Computed values

[PBE0@PBE] alpha-anhydrous magnesium sulfate, -2.25% uniaxial deformation along [010]: calculated band gap = 8.76 eV
[PBE] FeNi2TeO6 (space group R3) (remark: not the ground state): formation energy per atom = -0.87 eV/atom
[PW91] W2MoTe2SSe3, freestanding sheet, biaxially strained in plane by +1.5% (remark: doubtful): reciprocal of the direction-averaged inverse hole effective mass = 0.499 mₑ
[MACE-MPA-0 (machine-learned potential)] orthorhombic Fe-Co-Pd compound Fe4Co3Pd (space group No. 65): compression modulus = 193 GPa
[PBE] CuPt-ordered GaP0.5As0.5 (remark: without LO-TO splitting): ω_max(Γ) = 337 1/cm
[PBE] rhombohedral cobalt aluminum boride CoAl2B6 (space group No. 166): formation energy per atom = -0.03 eV/atom
[Stillinger-Weber (force field)] WTe2 (tungsten(IV) telluride), freestanding sheet, biaxially strained in plane by +1%: elastic strain energy = 2.336 meV per atom, average in-plane stress σ2D (+ tensile, − compressive) = 0.996 N/m
[PBE+D3] tetragonal K-Na-In-Al compound KNa3In2Al2 (space group No. 115), under uniaxial strain of +1% in the [110] direction, other dimensions fixed: electronic density of states near the Fermi level (within about 0.2 eV) = 0.203 states/eV per atom
[HSEsol] ordered GaSe0.75S0.25, freestanding sheet: electron affinity = 3.49 eV
[WC] cubic PbZrO3 (lead(II) zirconate) (space group No. 221), lattice fixed to that of PbTiO3: calculated band gap = 2.30 eV
[SCAN] tetragonal Fe-Pt-Ni compound Fe6PtNi (space group No. 123), -0.75% uniaxial deformation along [110]: electronic density of states near the Fermi level (within about 0.2 eV) = 0.630 states/eV per atom, spin polarization near EF = -63.07 %, largest local magnetic moment (spin contribution) = 2.950 μB
[PBE+U] Co2BiAsO6 (space group Cmcm): largest local magnetic moment (spin contribution) = 2.720 μB
[TPSS] hexagonal lithium ruthenium nitride LiRuN (space group No. 186), (0001) biaxial strain, ε∥ = +2.4%, ε⊥ = 0: elastic strain energy = 19.76 meV per atom, mean biaxial stress (tension positive) = 9.956 GPa
[PBE] Bi2As2SeS3Te2, freestanding sheet, lattice fixed to that of Bi2Sb2SeS3Te2: avg. NN distance rNN = 2.653 angstrom, geometric thickness (center to center of the outermost atoms) = 6.700 angstrom, average of the 3 shortest interatomic distances from the As site = 2.568 angstrom
[PBE+U] monoclinic Ag2CrO2F (space group No. 12): average volume per atom = 13.7 Å³/atom
[PBEsol] SnO2, sheet, +2% uniaxial strain in its plane, at right angles to a shortest lattice vector, other dimensions held (remark: doubtful): reciprocal of the direction-averaged inverse hole effective mass = 3.536 mₑ